## free-standing (111) slab of polar orthorhombic (Pca21) Hf0.5Zr0.5O2 with 5 cation layers, polar c axis, alternating Hf and Zr planes, 4 O adsorbed as peroxide on each surface per 45 Å² cell
r2SCAN on r2SCAN+rVV10 geometries results
remark: not checked against measurements
total energy of the corresponding bulk phase relative to the bulk m-phase (P21/c): 54.6 meV per cation
E_vac(P+ face) − E_vac(P− face): -1.11 eV

## Ge(001)-(2×1):H, reaction GeH2(g) + H* → GeH3* (insertion in a surface bond) at a surface Ge atom, periodic surface cell, 2.56 nm²
rev-vdW-DF2//r2SCAN+rVV10 results
remark: not checked against measurements
pre-reaction adsorption energy, negative when bound: -0.98 eV
reaction energy ΔE, separated reactants → product: -2.13 eV

## gas-phase dissociation Zr(CH2Ph)Cl3⁺ (rearranged) → ZrCl3 + CH2Ph⁺
ωB97M-V//ωB97X-D3(BJ) results
remark: not checked against measurements
D(0 K): 2.31 eV

## Mo(110), with half a layer of O in threefold hollows (2×1), after adsorbing 21.5 F per nm², 1.12 nm² cell
r2SCAN+rVV10 results
remark: a rebuilt layer, which a real surface needn't reach
total number of ruptured back bonds in the cell: 28

## ion-pair production in the gas phase (e + ReF3 → ReF2⁺ + F⁻ + e)
CCSD(T)//ωB97X-D3(BJ) results
remark: not checked against measurements
thermochemical onset at 0 K: 10.41 eV

## β-Si3N4(0001) surface terminated with 6.0 NH2 and 6.0 NH per nm², band of the N-H stretch of NH bonded to two Si (one mode per cell) at the reacting site after the step N-HfCl3* + NH3 → N-HfCl2(NH2)* + HCl (earlier: HfCl4 binds at N-H and loses Cl as HCl), supercell cross-section 1.5 nm²
r2SCAN+rVV10 results
remark: such values missed their lab check in r2SCAN+rVV10; the product may have lower forms
harmonic frequency ω: 3461 cm-1
band position with Morse anharmonic correction: 3295 cm-1
harmonic frequency with H replaced by D: 2529 cm-1

## Al(CH3CH(CH2)CH3)3 adsorbed on Al/Ni-terminated NiAl(110) precovered with 7.3 CO per nm², 1.64 nm² cell
rev-vdW-DF2 results
remark: this method missed its lab check on clean surfaces; it may split as it lands; an adsorbed state may be short-lived; it binds differently on the clean surface
adsorption energy penalty vs. the clean surface (positive = weaker binding): 0.58 eV

## an isolated pair of neutral F and V atoms, lowest electronic state found, classical scattering by the repulsive part of the potential, by centre-of-mass energy
scalar-relativistic PBE0 results
remark: not checked against measurements
σm at 100 eV: 2.15 Å²
σm at 300 eV: 1.24 Å²
σm at 1000 eV: 0.616 Å²
σm at 3000 eV: 0.260 Å²

## BN (#216), zinc incorporated on the boron sublattice, 1 × 10^20 defects per cm^3, each with charge +1 and 2 unpaired electrons, no phonon scattering by free carriers
PBEsol (partly with r2SCAN force constants) + T-matrix and Boltzmann transport results
remark: the same calculation in r2SCAN missed its lab check on dopants that give free carriers; leaves out scattering by the defect's spin or reorientation; rough, as its spin state depends on the k-points
κL (300 K, defect mass perturbation only): 373 W/m-K

## surface reaction MoO(OH)Br2(ads) + H(ads) → MoOBr2(ads) + H2O(ads) on Mo/N-terminated β-Mo2N(001)
RPBE//rev-vdW-DF2 results
remark: the saddle is only one stage's, and another may be higher; DFT didn't follow the whole path
activation energy relative to the separately adsorbed reactants: 1.96 eV

## epitaxial V film lattice-matched in plane to bare cubic TaN(100)
r2SCAN+rVV10 results
biaxial coherency strain relative to the film's own unstrained body-centered cubic (100) plane (positive in tension): 4.3 %

## a-SiO2 with a surface OH coverage of 4.1 per nm², reaction [C5H13O2Si]* + Mo(cht)(CO)3 → [C5H13O2Si]Mo(cht)(CO)2* + CO (Mo(cht)(CO)3 = tricarbonyl(cycloheptatriene)molybdenum) at a full inhibitor layer of trimethoxy(propyl)silane (bound by Si(nPr)(OMe)3 + H* → SiC5H13O2* + CH4O; 2.8 per nm²), less one molecule per cell,, surface cell area 1.45 nm², p = 10 Pa
transition-state theory on optB88-vdW//r2SCAN+rVV10 results
remark: not checked against measurements; from a constrained structure, not a true saddle; one patch of a glass that a learned potential made; the constraint may raise the top; the slab has a lower form; with estimated vibrations
base-10 logarithm of the per-site net rate in s⁻¹ at 150 °C, assuming no competing reactions: -13.4
base-10 logarithm of the per-site net rate in s⁻¹ at 250 °C, assuming no competing reactions: -11.0
base-10 logarithm of the per-site net rate in s⁻¹ at 350 °C, assuming no competing reactions: -9.4